Computed values

According to ωB97M-V//ωB97X-D3(BJ), electron-impact ion-pair formation of Bi⁺ and S⁻ from gas-phase BiS (remark: not checked against measurements; an atom's spin-orbit lowering may be too small) has a thermochemical onset at 0 K of 8.39 eV. According to PBE0-D3(BJ)//ωB97X-D3(BJ), the gas-phase dissociative electron attachment e⁻ + Si(OMe)3(OiPr) → Si(OMe)2(OiPr) + OCH3⁻ (remark: not checked against measurements) has a thermochemical onset at 0 K of 3.65 eV. At the ωB97M-V//ωB97X-D3(BJ) level, the gas-phase dissociative electron attachment e⁻ + TaO2(OH) → TaO(OH)⁻ + O (remark: not checked against measurements) shows a thermochemical onset at 0 K of 5.34 eV. At the PBE0-D3(BJ)//ωB97X-D3(BJ) level, the gas-phase dissociative electron attachment e⁻ + SnH3Me → SnH2Me + H⁻ (remark: not checked against measurements) shows a thermochemical onset at 0 K of 2.53 eV. According to r2SCAN-D4//ωB97X-D3(BJ), the gas-phase dissociative electron attachment e⁻ + BH(NHMe)2 → BH(NHMe) + NHMe⁻ (remark: not checked against measurements) has a thermochemical onset at 0 K of 4.64 eV. At the PBE0-D3(BJ)//ωB97X-D3(BJ) level, gas-phase negative ion formation via e⁻ + RuCl(CO)4 → Ru(CO)4 + Cl⁻ (remark: not checked against measurements) shows a thermochemical onset at 0 K of -0.68 eV. According to B2GP-PLYP-D3(BJ)//ωB97X-D3(BJ), the gas-phase dissociative electron attachment e⁻ + SiF3(dmae) → SiF2(dmae)⁻ (rearranged) + F (dmae: 2-dimethylaminoethoxo) (remark: not checked against measurements) has a thermochemical onset at 0 K of 5.19 eV. At the B2GP-PLYP-D3(BJ)//ωB97X-D3(BJ) level, gas-phase negative ion formation via e⁻ + C6F14 → CF3CF2CF2CF2CF2CF2 + F⁻ (parent molecule: perfluorohexane) (remark: not checked against measurements) shows a thermochemical onset at 0 K of 1.81 eV. According to B2GP-PLYP-D3(BJ)//ωB97X-D3(BJ), the gas-phase dissociative ionization e⁻ + Se(SiMe3)F → SeF + SiMe3⁺ + 2 e⁻ (remark: not checked against measurements) has a thermochemical onset at 0 K of 9.50 eV. At the PBE0-D3(BJ)//ωB97X-D3(BJ) level, the gas-phase dissociative electron attachment e⁻ + AsCl2(OtBu) → AsCl2⁻ + OtBu (remark: not checked against measurements; a ground state's spin is unsure) shows a thermochemical onset at 0 K of 1.32 eV. At the r2SCAN-D4//ωB97X-D3(BJ) level, the gas-phase dissociative electron attachment e⁻ + AsH(vinyl) → As(vinyl)⁻ + H (remark: not checked against measurements) shows a thermochemical onset at 0 K of 1.83 eV. At the B2GP-PLYP-D3(BJ)//ωB97X-D3(BJ) level, the gas-phase dissociative electron attachment e⁻ + AlMe2(tBu) → AlMe2⁻ + tBu (remark: not checked against measurements) shows a thermochemical onset at 0 K of 2.10 eV. According to B2GP-PLYP-D3(BJ)//ωB97X-D3(BJ), the gas-phase dissociative electron attachment e⁻ + InF → In⁻ + F (remark: not checked against measurements; an atom's spin-orbit lowering may be too small) has a thermochemical onset at 0 K of 5.12 eV. According to PBE0-D3(BJ)//ωB97X-D3(BJ), the gas-phase dissociative ionization e⁻ + InCpMe2 → InMe2 + Cp⁺ + 2 e⁻ (remark: not checked against measurements) has a thermochemical onset at 0 K of 10.76 eV. At the B2GP-PLYP-D3(BJ)//ωB97X-D3(BJ) level, the gas-phase dissociative ionization e⁻ + MoCp2Cl2 → MoCp2Cl + Cl⁺ + 2 e⁻ (remark: not checked against measurements) shows a thermochemical onset at 0 K of 15.96 eV. According to CCSD(T)//ωB97X-D3(BJ), the gas-phase dissociative electron attachment e⁻ + Hdmpd → CH3C(CH)CH3 + CH3CCH2⁻ (parent molecule: 2,4-dimethyl-1,3-pentadiene) (remark: not checked against measurements) has a thermochemical onset at 0 K of 4.07 eV. According to PBE0-D3(BJ)//ωB97X-D3(BJ), the gas-phase electron-impact dissociative ionization InCl(OH)2 + e⁻ → OH⁺ + InCl(OH) + 2e⁻ (remark: not checked against measurements) has a thermochemical onset at 0 K of 16.29 eV. At the ωB97M-V//ωB97X-D3(BJ) level, the gas-phase electron-impact dissociative ionization HfCl4(CO) + e⁻ → Cl⁺ + HfCl3(CO) + 2e⁻ (remark: not checked against measurements) shows a thermochemical onset at 0 K of 17.70 eV. According to B2GP-PLYP-D3(BJ)//ωB97X-D3(BJ), ion-pair production in the gas phase (e + IrF5 → IrF4⁺ + F⁻ + e) (remark: not checked against measurements; a ground state's spin is unsure) has a thermochemical onset at 0 K of 10.47 eV. At the B2GP-PLYP-D3(BJ)//ωB97X-D3(BJ) level, the gas-phase dissociative ionization e⁻ + SiF3(OEt) → SiF3⁺ + OEt + 2 e⁻ (remark: not checked against measurements; a structure keeps a stray imaginary mode) shows a thermochemical onset at 0 K of 14.49 eV. At the CCSD(T)//ωB97X-D3(BJ) level, the gas-phase DI channel e⁻ + S3 → 2e⁻ + S2⁺ + S (parent molecule: trisulfur) (remark: not checked against measurements; spin-contaminated) shows a thermochemical onset at 0 K of 11.80 eV. According to r2SCAN-D4//ωB97X-D3(BJ), the gas-phase DI channel e⁻ + TaF(NH2) → 2e⁻ + Ta(NH2)⁺ + F (remark: not checked against measurements; a ground state's spin is unsure) has a thermochemical onset at 0 K of 13.43 eV. According to PBE0-D3(BJ)//ωB97X-D3(BJ), the gas-phase DI channel e⁻ + BCl2Br → 2e⁻ + BCl2⁺ + Br (remark: not checked against measurements) has a thermochemical onset at 0 K of 11.67 eV. At the ωB97M-V//ωB97X-D3(BJ) level, the gas-phase ion-pair formation e⁻ + BH(NEt2) → B(NEt2)⁺ + H⁻ + e⁻ (remark: not checked against measurements) shows a thermochemical onset at 0 K of 10.11 eV.